Simulation summary

- Sc2GeTe4 in R-3m: r2SCAN meta-GGA net magnetic moment μ 0.00 μ_B/atom
- Bi₂SnIn₂ in C2/m: r2SCAN+rVV10 net magnetic moment μ 0.00 μ_B/atom
- Lu2SiI2 in R-3m: r2SCAN+D4 net magnetic moment μ 0.00 μ_B/atom
- Bi₂LaLi₃ in P-3m1: HSE06 hybrid DFT net magnetic moment μ 0.00 μ_B/atom
- MnCuRbS₂ in Cmme: r2SCAN meta-GGA net magnetic moment μ 0.00 μ_B/atom
- CoNiCuGe2 in P3m1: r2SCAN meta-GGA net magnetic moment μ 0.00 μ_B/atom
- V₄Nb₃TaO₂₀ in Pm: r2SCAN meta-GGA net magnetic moment μ 0.00 μ_B/atom
- Ni2In-type calcium fluoride: r2SCAN+rVV10 net magnetic moment μ 0.00 μ_B/atom
- Ti₂S in Pnnm: r2SCAN meta-GGA net magnetic moment μ 0.00 μ_B/atom
- γ-tellurium dioxide: HSE06 hybrid DFT net magnetic moment μ 0.00 μ_B/atom
- MoTl₂KF₆ in Fm-3m: r2SCAN+U (remark: the magnetic order is undecided) net magnetic moment μ 0.30 μ_B/atom
- Ta₂TeSe₂ in P2₁/m: r2SCAN+rVV10 net magnetic moment μ 0.00 μ_B/atom